Crystal; Space group; System; Functional; Remark; Result
Si (silicon); Fd3̄m, no. 227; ordered alloy with Se substituting for 1 of 16 Si atoms, charge-neutral Si₁₅Se cell with F4̄3m symmetry, sheared on the (111) plane in the [112̄] direction, remaining stresses relaxed to zero; DFT (PBEsol); -; "Cauchy shear stress at 21% shear strain 4.02 GPa; Cauchy shear stress at 24.5% shear strain 4.49 GPa; Cauchy shear stress at 28% shear strain 4.92 GPa; Cauchy shear stress at 31.5% shear strain 5.06 GPa; Cauchy shear stress at 35% shear strain 5.00 GPa; Cauchy shear stress at 38.5% shear strain 4.72 GPa"
a-InGaZnO₄ model prepared by cooling at 3 K/ps; -; "O atom (bonded to 1 In and 2 Ga; 2.94 Å from the defect) at an O vacancy holding one H (charge +1; as H on metal; the missing O was bonded to 3 In; nearest metals In at 2.1 Å, In at 2.1 Å, In at 2.2 Å, Zn at 2.9 Å and Ga at 3.4 Å)"; DFT (r2SCAN); "such values missed their lab check; a learned potential made the glass"; "C_Q(¹⁷O) 6.02 MHz; electric field gradient asymmetry parameter 0.42"
aqueous reaction H3PO4 + Hf(NH2)3(NHHf(NH2)3) → Hf(NH2)4 + P(O)(OH)2(OHf(NH2)3); -; 1 M undissociated species in pure water, implicit solvent only; ωB97M-V/SMD//B3LYP-D4; checked against only a few measurements; "free energy of reaction ΔG_r (T = 25 °C) -143.4 kJ mol⁻¹; ΔE_elec of reaction -151.0 kJ mol⁻¹"
Ca/Ta co-substituted wurtzite GaN with cation-site fractions of 25% Ca and 12.5% Ta; -; cell and ions relaxed to zero stress, single Ga₃₀Ca₁₂Ta₆N₄₈ SQS cell; hybrid DFT (HSE06); not checked against measurements; longitudinal acoustic velocity along c (open circuit) 5.27 km s⁻¹
(2×2)-O_hcp/Ru(0001) at θ_O = 0.25; -; O atom (bonded to 3 Ru of the surface) of reacted N2O (split into N2 (on Ru) and O (on Ru)), adsorbed at an areal density of 0.99/nm²; RPBE ΔSCF on r2SCAN+rVV10 geometries; "not checked against measurements; other products may be lower"; O 1s binding energy shift relative to O bonded to N in gas-phase N₂O (work function of the adsorbate-free surface added) -6.55 eV
amorphous Ta₂O₅ with 4.7 OH/nm²; -; reaction Ru(EtCp)(dmpd) → Ru(EtCp)* + dmpd* (Ru(EtCp)(dmpd) = (2,4-dimethylpentadienyl)(ethylcyclopentadienyl)ruthenium), 1.27 nm² supercell; HSE06-D3(BJ)//r2SCAN+rVV10; "r2SCAN+rVV10 missed its lab check on barriers; a lower path may exist; one patch of a glass that a learned potential made; the slab has a lower form"; "reaction barrier from the adsorbed state 2.93 eV; transition-state energy relative to the separated reactants 1.25 eV"
the reaction HCl* → Cl* + H* on Al/Co-terminated CoAl(110); -; -; harmonic transition-state theory on RPBE//rev-vdW-DF2; the saddle is mainly another motion than the bond's breaking; "log10(k_f/s⁻¹) at 200 °C 9.7; log10(k_f/s⁻¹) at 300 °C 10.2; log10(k_f/s⁻¹) at 400 °C 10.4; log10 of the reverse reaction rate per site in s⁻¹ at unit coverages and 300 °C -2.6; log10 of the reactive sticking probability at 300 °C -3.8"
clean Ge(001)-2×1; -; reaction BH3(g) → BH2* + H* (dissociative adsorption) at the two atoms of one dimer (bare Ge and bare Ge), 2.56 nm² cell; r2SCAN+rVV10; -; "ZPE contribution to the surface reaction barrier E_a, referenced to the adsorbed reactant -0.05 eV; zero-point energy correction to the transition-state energy relative to the separated reactants 0.04 eV; ZPE contribution to the adsorption energy of the precursor state before reaction 0.09 eV"